First-principles data

Q: What does HSE06, on the structure from r2SCAN+rVV10 give for MgZnSi2O6 (R-3, no. 148)?
A: The optical dielectric constant ε∞ calculated with HSE06 is 2.31.

Q: What does HSE06, on the structure from r2SCAN+rVV10 give for LiZnSb (F-43m)?
A: The optical dielectric constant ε∞ calculated with HSE06 is 11.57.

Q: What does HSE06, on the structure from r2SCAN give for CaPa2N4 (Pnma, no. 62)?
A: The optical dielectric constant ε∞ calculated with HSE06 is 7.43.

Q: What does HSE06, on the structure from r2SCAN give for Li2Be2SbAs (P-4m2)?
A: The optical dielectric constant ε∞ calculated with HSE06 is 10.36.